Calculated properties

When Mg dissolved in MoP [P-6m2, no. 187] (Δμi ≤ 0 and vacancy E_f ≥ 0 as the only bounds on the rich limits, no limits from other compounds) is calculated with optB86b-vdW on r²SCAN geometries (remark: the same calculation in r2SCAN missed its lab check; this route is in doubt), the equilibrium activation energy Q for diffusion via Mo vacancies in the Mo-rich limit, measured from its lowest-energy site is 5.96 eV and the activation energy for Mo-vacancy-mediated diffusion at equilibrium under P-rich conditions, referenced to the most stable site is 4.59 eV.